Q: What does LAK on r²SCAN geometries give for an In atom (neighbours O at 2.05, 2.12 and 2.15 Å; nearest metal Zn at 3.04 Å; 3.51 Å from the defect) with the most spin in its sphere at an O vacancy holding one H (charge 0; as H on metal; the missing O was bonded to 1 Ga and 2 Zn; nearest metals Ga at 1.7 Å, Zn at 2.8 Å, Zn at 2.8 Å, In at 3.0 Å and In at 3.6 Å) in low-density a-InGaZnO4 model with ρ = 4.75 g·cm⁻³ (remark: not checked against measurements; a learned potential made the glass; the isotropic part lacks core polarization; this form is never the stable one in HSE06)?
A: The ¹¹⁵In isotropic hyperfine coupling constant is 6971 MHz, the principal ¹¹⁵In hyperfine coupling constant of least magnitude is 6859 MHz, the ¹¹⁵In hyperfine interaction along the principal axis of second-strongest coupling is 6862 MHz and the strongest principal hyperfine coupling to the indium-115 nucleus is 7192 MHz.